Calculated properties

Compound	Theory	Interface energy [J/m²]
Pd<sub>2</sub>Ge on SiGe (100)	DFT (r2SCAN)	0.79
NiSb on 3C-SiC (100)	DFT (r2SCAN)	1.74
Ni3Sb on ZnO(000-1)	DFT (r2SCAN)	1.18
ScNiGa<sub>2</sub> on GaN (10-10)	DFT (r2SCAN)	-0.69